First-principles data

NaLiGa₈ (C2/m), neutral gallium vacancy defect (site 4 of 4), supercell of 30 atoms by GGA-PBE → density of states within about 0.4 eV of the Fermi level 0.280 states/eV per atom
TaW3S4Se4 (P3m1) by PBE+D3(BJ) → density of states within about 0.4 eV of the Fermi level 0.184 states/eV per atom
YNi2Si2 (I4/mmm), neutral Y vacancy, 25-atom cell by RPBE → density of states within about 0.4 eV of the Fermi level 0.638 states/eV per atom
Hf₆TaC₇ (C2/m), substitutional boron impurity at the carbon site (site 3 of 4), 7.14% B substitution by GGA-PBEsol → density of states within about 0.4 eV of the Fermi level 0.186 states/eV per atom
Cu3Se2 (Cm), Cl substituting for Se, 1 in 12 by GGA-PBE (remark: doubtful) → density of states within about 0.4 eV of the Fermi level 0.511 states/eV per atom
Si2CGe (P-4m2), Ga substituting for Si, 6.25% Ga by GGA-PBEsol → density of states within about 0.4 eV of the Fermi level 0.168 states/eV per atom
ZrMoN₂ (P3m1) by GGA-PBEsol → density of states within about 0.4 eV of the Fermi level 0.513 states/eV per atom
TiNbB₄ (P3̄m1), neutral niobium vacancy defect, supercell of 54 atoms by SCAN → density of states within about 0.4 eV of the Fermi level 0.197 states/eV per atom
CoNiSi₄ (P1̄), neutral silicon interstitial, supercell of 36 atoms by r2SCAN meta-GGA → density of states within about 0.4 eV of the Fermi level 0.171 states/eV per atom
VSi₅C₆ (P4̄m2) by GGA-PBEsol → density of states within about 0.4 eV of the Fermi level 0.198 states/eV per atom
RhPt (R3̄m), substitutional nickel impurity at the platinum site, 6.25% Ni substitution by r2SCAN meta-GGA → density of states within about 0.4 eV of the Fermi level 1.536 states/eV per atom
HfZrAl₆ (I4mm) by SCAN → density of states within about 0.4 eV of the Fermi level 0.261 states/eV per atom
AgAl (R3̄m) by GGA-PBEsol → density of states within about 0.4 eV of the Fermi level 0.337 states/eV per atom
Si₇C₃Ge₄ (R3m), substitutional phosphorus impurity at the germanium site (next to 4 Si), 25% P substitution by r2SCAN meta-GGA → density of states within about 0.4 eV of the Fermi level 0.170 states/eV per atom
MoSi2-type AlAu2 (I4/mmm) by GGA-PBEsol → density of states within about 0.4 eV of the Fermi level 0.274 states/eV per atom
CoNiGeSi3 (R3m) by r2SCAN meta-GGA → density of states within about 0.4 eV of the Fermi level 0.219 states/eV per atom
TaWS₂Se₂ (P6̄m2) by vdW-DF-C09 (remark: doubtful) → density of states within about 0.4 eV of the Fermi level 0.366 states/eV per atom
fcc aluminum by AM05 → density of states within about 0.4 eV of the Fermi level 0.408 states/eV per atom
B2 LuAu (Pm3̄m), neutral lutetium-on-gold antisite, supercell of 32 atoms by GGA-PBE → density of states within about 0.4 eV of the Fermi level 0.620 states/eV per atom
hcp indium (P6₃/mmc), substitutional niobium atom, substituted fraction x = 1/36 by DFT-LDA → density of states within about 0.4 eV of the Fermi level 0.561 states/eV per atom
TaW₂N₃ (Pm) by WC → density of states within about 0.4 eV of the Fermi level 0.461 states/eV per atom
Au₄Al₅Zn₃ (P4̄2m) by GGA-PBE → density of states within about 0.4 eV of the Fermi level 0.348 states/eV per atom
Ta₅NbC₆ (Pmmm) by r2SCAN meta-GGA → density of states within about 0.4 eV of the Fermi level 0.307 states/eV per atom
C54 titanium disilicide (Fddd), substitutional hafnium impurity at the titanium site, substituted fraction x = 1/12 by GGA-PBE → density of states within about 0.4 eV of the Fermi level 0.364 states/eV per atom